Calculated properties

At the r²SCAN+rVV10//rev-vdW-DF2 level, the reaction Si(CH3)2(OCH(CH2N(CH3)2)(CH3))* → Si(CH3)(OCH(CH2N(CH3)2)(CH3))* + CH3* on Ni(111) (remark: not checked against measurements) shows a reaction energy at infinite separation of the adsorbed species of 0.02 eV. At the CCSD(T)//ωB97X-D3(BJ) level, the gas-phase protolysis RhCl(CO)2 + CH3CH2OH → Rh(CH3CH2O)(CO)2 + HCl (remark: the same calculation in ωB97M-V missed its lab check on transition metals' reaction enthalpies) shows an enthalpy of reaction at 298 K of 42.3 kJ mol⁻¹. At the ωB97M-V on a saddle from the learned potential OrbMol-v2 level, the gas-phase silylation HfF4 + Si2Cl6 → Hf(SiCl3)F3 + SiCl3F (remark: not checked against measurements; DFT didn't confirm this saddle) shows an electronic energy of the singlet transition state relative to the separated reactants of 118.6 kJ mol⁻¹. At the HSE06 on r²SCAN geometries level, F-43m CdTe containing 9.0×10²⁰ cm⁻³ of Al_Cd defects (6.25% of Cd sites) (ordered doping with neutral centers, lattice parameters constrained to undoped r2SCAN+rVV10 values, excluding spin-orbit coupling) (remark: this method missed its lab check) shows a calculated ΔEg on doping (host-like band edges) of -0.076 eV. At the rev-vdW-DF2 level, an ordered monolayer of the silanetriol C10H7F17O3Si (O-H* + R-Si(OH)3 → O-Si(OH)2R* + H2O, R = 1H,1H,2H,2H-perfluorodecyl) on hydroxylated monoclinic HfO2(001) at a bridging-OH density of 7.6 nm⁻² (molecules packed at 2.53 per nm², 2 to a cell) (remark: the silanes aren't cross-linked) shows a number of gauche defects in the tails of 0 per cell, an average number of bonds anchoring the adsorbate to the surface of 2.5 per molecule, an average Si(molecule)–O(surface) bond distance of 1.74 angstrom and an average O(molecule)–Hf(surface) bond distance of 2.33 angstrom. According to PBEsol on HSE06 geometries, Au on Si's site next to interstitial Cr in diamond cubic Si (Fd-3m) (charge +1, spin 1, about C3v symmetry, nucleus: Au with 4 Si at 2.36 to 2.49 Å and 1 Cr at 2.59 Å, part of the defect, 2.59 Å from the atom with the most spin) (remark: transition-metal guests' couplings missed their lab check; may be spin-contaminated; rough, as it's sensitive to the k-mesh; the orbital term is left out, and may be large) has an A_iso(¹⁹⁷Au) of -10.8 MHz and a ¹⁹⁷Au hyperfine anisotropy parameter (A∥ − a_iso)/2 of -0.35 MHz. According to PBEsol, chlorine at an interstitial site (Cl_i) in cubic BAs (F-43m) (charge state +1) (remark: from a small supercell, whose images affect the defect strongly) has a shortest Cl–B interatomic distance of 1.76 angstrom, a shortest Cl–As interatomic distance of 2.11 angstrom, a separation of chlorine from its 2nd nearest neighbouring boron atom of 2.45 angstrom and a separation of chlorine from its 2nd nearest neighbouring arsenic atom of 2.49 angstrom. At the HSE06+D3(BJ) level, a regular Sn-Al bond with added 2 F near the interface of amorphous Al2O3 on SnO(001) (SnO side of interface 1, d = 0.7 Å) (remark: one site in one model; not checked against measurements) shows a binding energy (positive if bound) relative to 2 separate atoms of interstitial F 5.5 Å into the SnO (Fermi level at the VBM of SnO) of 2.06 eV, a binding energy (positive if bound) relative to 2 separate atoms of interstitial F 5.5 Å into the SnO (Fermi level at mid-gap of SnO) of 2.31 eV and a binding energy (positive if bound) relative to 2 separate atoms of interstitial F 5.5 Å into the SnO (Fermi level at the CBM of SnO) of 2.28 eV. According to r2SCAN, silver at an interstitial site (Ag_i) in luzonite-type Ga0.75Al0.25As (ordered phase of the alloy) (remark: the guest may have taken a host atom's site) has a shortest Ag–As separation, defect charge -1 of 2.42 angstrom. At the r2SCAN level, an O atom (neighbours In at 2.08 Å (which has 5 O), In at 2.16 Å (5 O), In at 2.23 Å (5 O), In at 2.24 Å (4 O); 2.61 Å from the defect) at an O vacancy (charge 0; the missing O was bonded to 4 In; nearest metals In at 1.7 Å, In at 2.0 Å, In at 2.3 Å, In at 2.7 Å and In at 3.4 Å) in In2O3 (amorphous) (remark: not checked against measurements; a learned potential made the glass; with the core hole its sign may differ) shows an O 1s binding energy shift in the initial-state approximation, relative to the O mean in the pristine film of 0.73 eV and an initial-state O 1s core-level binding energy shift relative to the same atom in the defect-free structure of 0.25 eV. According to RPBE, substitution of Si by Co at the coincidence interface formed by the Si-terminated (111) surface of CoSi2 and the (0001) surface of Ti (1 antisite per 0.86 nm², 7:12 surface-cell coincidence, twist 10.9°, Ti strain -2.2% and -2.2%) (remark: the same calculation in r2SCAN missed its lab check; an idealized interface, with no sites tried inside the Ti; the partner has distorted; the interface was relaxed in a higher electronic state; the conductor would break within itself first) has a Rice-Wang change in the work of separation per antisite atom, antisite on the Ti fracture surface (negative if embrittling) of 0.18 eV. According to optB86b-vdW on r²SCAN geometries, a substitutional hafnium impurity at the nickel site (HfNi) in Ni3Si (Pm-3m) (remark: not checked against measurements) has a defect formation energy of dissolved Hf, chemical potentials fixed by bulk Hf and bulk Ni of 0.59 eV.